Simulation summary

According to B3LYP-D4/C-PCM with 12 explicit outer waters, the monocation [MgBr(H₂O)₅]⁺ in water solution (octahedral, singlet) has an average Mg–Br bond length of 2.807 Å, a Mg–water bond distance (avg.) of 2.100 Å, a number of hydrogen bonds donated to outer-sphere water molecules of 10 and a H-bond count with outer waters (solute as acceptor) of 7.